DFT results

1. reaction Ru(chd)(CO)3(g) → Ru(s) + C6H6(g) + 3 CO(g) + H2(g), chd: 1,3-cyclohexadiene: optB88-vdW//rev-vdW-DF2 (remark: this method missed its lab check, putting depositions too far uphill) ΔE_rxn (electronic) 2.48 eV, reaction free energy at 200 °C with each gas at 1 bar -0.57 eV, reaction free energy at 300 °C with each gas at 1 bar -1.12 eV, reaction free energy at 400 °C with each gas at 1 bar -1.66 eV
2. the reaction Rh(hfac)(CO)2(g) + 1/2 SiH4(g) → Rh(s) + 1/2 SiH3OC(CF3)(CHC(CF3)(O))(g) + 1/2 Hhfac(g) + 2 CO(g), Hhfac: hexafluoroacetylacetone (enol), hfac: hexafluoroacetylacetonate: RPBE//rev-vdW-DF2 (remark: this method missed its lab check, putting depositions too far uphill) ΔE_rxn (electronic) 1.22 eV, reaction free energy at 200 °C with each gas at 1 bar 0.05 eV, reaction free energy at 300 °C with each gas at 1 bar -0.19 eV, reaction free energy at 400 °C with each gas at 1 bar -0.41 eV
3. reaction Mo(PhEt)2(g) + 8 N2H4(g) → Mo(s) + 16 HCN(g) + 18 H2(g), PhEt: ethylbenzene: RPBE//rev-vdW-DF2 (remark: this method missed its lab check, putting depositions too far uphill) ΔE_rxn (electronic) 16.30 eV, reaction free energy at 200 °C with each gas at 1 bar -5.67 eV, reaction free energy at 300 °C with each gas at 1 bar -9.20 eV, reaction free energy at 400 °C with each gas at 1 bar -12.79 eV
4. the reaction Ir(EtCp)(cod)(g) + AlCl3(g) + 6 H2(g) → IrAl(s) + 15/2 C2H4(g) + 3 HCl(g), cod: 1,5-cyclooctadiene: r2SCAN+rVV10//rev-vdW-DF2 (remark: this method missed its lab check, putting depositions too far uphill) ΔE_rxn (electronic) 3.43 eV, reaction free energy at 200 °C with each gas at 1 bar 0.80 eV, reaction free energy at 300 °C with each gas at 1 bar 0.18 eV, reaction free energy at 400 °C with each gas at 1 bar -0.42 eV
5. the reaction Ni(tmeda)Cl2(g) + 3/2 Si2H6(g) → NiSi2(s) + tmeda(g) + SiCl2(g) + 9/2 H2(g), tmeda: tetramethylethylenediamine: r2SCAN+rVV10//rev-vdW-DF2 (remark: this method missed its lab check, putting depositions too far uphill) ΔE_rxn (electronic) -0.12 eV, reaction free energy at 200 °C with each gas at 1 bar -2.77 eV, reaction free energy at 300 °C with each gas at 1 bar -3.25 eV, reaction free energy at 400 °C with each gas at 1 bar -3.74 eV
6. reaction 5/2 TiAl(s) + TiF4(g) → 7/6 Ti3Al(s) + 4/3 AlF3(s): RPBE//rev-vdW-DF2 (remark: this method missed its lab check, putting depositions too far uphill) ΔE_rxn (electronic) -0.80 eV, reaction free energy at 200 °C with each gas at 1 bar 0.34 eV, reaction free energy at 300 °C with each gas at 1 bar 0.56 eV, reaction free energy at 400 °C with each gas at 1 bar 0.78 eV
7. reaction 1/2 [IrCl3]2(g) + 5/4 SiH3Cl(g) → IrSi(s) + 1/4 SiHCl3(g) + 7/2 HCl(g): r2SCAN+rVV10//rev-vdW-DF2 (remark: this method missed its lab check, putting depositions too far uphill) ΔE_rxn (electronic) -3.28 eV, reaction free energy at 200 °C with each gas at 1 bar -4.48 eV, reaction free energy at 300 °C with each gas at 1 bar -4.72 eV, reaction free energy at 400 °C with each gas at 1 bar -4.96 eV
8. reaction Ni(tmeda)Cl2(g) + 2/3 Si3H8(g) → NiSi(s) + tmeda(g) + SiCl2(g) + 8/3 H2(g), tmeda: tetramethylethylenediamine: RPBE//rev-vdW-DF2 (remark: this method missed its lab check, putting depositions too far uphill) ΔE_rxn (electronic) -0.83 eV, reaction free energy at 200 °C with each gas at 1 bar -2.95 eV, reaction free energy at 300 °C with each gas at 1 bar -3.33 eV, reaction free energy at 400 °C with each gas at 1 bar -3.72 eV
9. the reaction Ir(EtCp)(cod)(g) + 9/2 CH3CH2OH(g) → Ir(s) + 9/2 CH3CHO(g) + 15/2 C2H4(g), cod: 1,5-cyclooctadiene: rev-vdW-DF2 (remark: this method missed its lab check, putting depositions too far uphill) ΔE_rxn (electronic) 6.23 eV, reaction free energy at 200 °C with each gas at 1 bar -0.21 eV, reaction free energy at 300 °C with each gas at 1 bar -1.37 eV, reaction free energy at 400 °C with each gas at 1 bar -2.52 eV
10. the reaction 3 MoH2Cp2(g) + SiH3CH3(g) → Mo3Si(s) + 31/5 CpH(g) + 12/5 H2(g): r2SCAN+rVV10//rev-vdW-DF2 (remark: this method missed its lab check, putting depositions too far uphill) ΔE_rxn (electronic) 0.60 eV, reaction free energy at 200 °C with each gas at 1 bar -2.73 eV, reaction free energy at 300 °C with each gas at 1 bar -3.42 eV, reaction free energy at 400 °C with each gas at 1 bar -4.10 eV
11. reaction RuH2(PF3)4(g) + SiH3N(CH3)2(g) → RuSi(s) + 4 PF3(g) + CH3NCH2(g) + 3 H2(g): rev-vdW-DF2 (remark: this method missed its lab check, putting depositions too far uphill) ΔE_rxn (electronic) 2.22 eV, reaction free energy at 200 °C with each gas at 1 bar -2.32 eV, reaction free energy at 300 °C with each gas at 1 bar -3.15 eV, reaction free energy at 400 °C with each gas at 1 bar -3.98 eV
12. reaction 2 Ru(dmbd)(CO)3(g) + 9 SiH2Cl2(g) → Ru2Si3(s) + 6 SiHCl3(g) + 4 CH3CCH(g) + 6 CO(g) + 8 H2(g), dmbd: 2,3-dimethylbutadiene: RPBE//rev-vdW-DF2 (remark: this method missed its lab check, putting depositions too far uphill) ΔE_rxn (electronic) 8.78 eV, reaction free energy at 200 °C with each gas at 1 bar -0.76 eV, reaction free energy at 300 °C with each gas at 1 bar -2.48 eV, reaction free energy at 400 °C with each gas at 1 bar -4.20 eV
13. reaction Ni(PF3)4(g) + 1/2 [AlI3]2(g) + 3/2 H2(g) → NiAl(s) + 4 PF3(g) + 3 HI(g): RPBE//rev-vdW-DF2 (remark: this method missed its lab check, putting depositions too far uphill) ΔE_rxn (electronic) 3.18 eV, reaction free energy at 200 °C with each gas at 1 bar -0.15 eV, reaction free energy at 300 °C with each gas at 1 bar -0.77 eV, reaction free energy at 400 °C with each gas at 1 bar -1.37 eV
14. the reaction Cu(dmap)2(g) + 2 Al(CH3CH(CH2)CH3)3(g) → CuAl2(s) + Hdmap(g) + CH3N(CH3)CH2C(CH3)O(g) + 6 CH3C(CH2)CH3(g) + 3 H2(g), Hdmap: 1-dimethylamino-2-propanol, dmap: 1-dimethylamino-2-propoxide: RPBE//rev-vdW-DF2 (remark: this method missed its lab check, putting depositions too far uphill) ΔE_rxn (electronic) 1.20 eV, reaction free energy at 200 °C with each gas at 1 bar -5.68 eV, reaction free energy at 300 °C with each gas at 1 bar -6.92 eV, reaction free energy at 400 °C with each gas at 1 bar -8.16 eV
15. the reaction 3/2 [RhCl(CO)2]2(g) + 11/4 Si2H6(g) → Rh3Si4(s) + 3/2 SiCl2(g) + 6 CO(g) + 33/4 H2(g): optB88-vdW//rev-vdW-DF2 (remark: this method missed its lab check, putting depositions too far uphill) ΔE_rxn (electronic) -0.88 eV, reaction free energy at 200 °C with each gas at 1 bar -8.22 eV, reaction free energy at 300 °C with each gas at 1 bar -9.60 eV, reaction free energy at 400 °C with each gas at 1 bar -10.97 eV
16. reaction Pt(CH3)3Cp(g) + SiH3CH3(g) → PtSi(s) + CpH(g) + 2 C2H4(g) + 3 H2(g): RPBE//rev-vdW-DF2 (remark: this method missed its lab check, putting depositions too far uphill) ΔE_rxn (electronic) -0.35 eV, reaction free energy at 200 °C with each gas at 1 bar -3.05 eV, reaction free energy at 300 °C with each gas at 1 bar -3.52 eV, reaction free energy at 400 °C with each gas at 1 bar -3.99 eV